First-principles data

MgO, magnesium-site platinum, charge -1, spin 1/2, about D4h symmetry, nucleus: Pt with 6 O at 2.24 to 2.45 Å, part of the defect and with the most spin by hybrid DFT (HSE06) (remark: transition-metal guests' couplings missed their lab check; the orbital term is left out, and may be large) -> ¹⁹⁵Pt dipolar hyperfine constant A_dip (A∥ = A_iso + 2A_dip) -293 MHz
3C-SiC in F-43m, silicon-site platinum, 3C polytype, charge 0, spin 1, about Cs symmetry, nucleus: Pt with 4 C at 2.04 to 2.05 Å, part of the defect and with the most spin by r2SCAN on HSE06 geometries (remark: transition-metal guests' couplings missed their lab check; the ground state is unsure; the orbital term is left out, and may be large; in a test radical the isotropic part was over 25% off the all-electron value) -> ¹⁹⁵Pt dipolar hyperfine constant A_dip (A∥ = A_iso + 2A_dip) -82.7 MHz
GaAs, gallium-site platinum, charge 0, spin 3/2, about Td symmetry, nucleus: Pt with 4 As at 2.44 Å, part of the defect and with the most spin by PBEsol on HSE06 geometries (remark: transition-metal guests' couplings missed their lab check; the ground state is unsure; the orbital term is left out, and may be large) -> ¹⁹⁵Pt dipolar hyperfine constant A_dip (A∥ = A_iso + 2A_dip) 0.00 MHz
diamond (C), substitutional platinum atom, charge -2, spin 1, about C3v symmetry, nucleus: Pt with 7 C at 1.89 to 2.52 Å, part of the defect and with the most spin by hybrid DFT (HSE06) (remark: transition-metal guests' couplings missed their lab check; the ground state is unsure; the orbital term is left out, and may be large) -> ¹⁹⁵Pt dipolar hyperfine constant A_dip (A∥ = A_iso + 2A_dip) -232 MHz
GaN, gallium-site platinum, charge +1, spin 1, about Cs symmetry, nucleus: Pt with 4 N at 1.99 to 2.11 Å, part of the defect and with the most spin by PBEsol on HSE06 geometries (remark: transition-metal guests' couplings missed their lab check; the ground state is unsure; the orbital term is left out, and may be large) -> ¹⁹⁵Pt dipolar hyperfine constant A_dip (A∥ = A_iso + 2A_dip) -145 MHz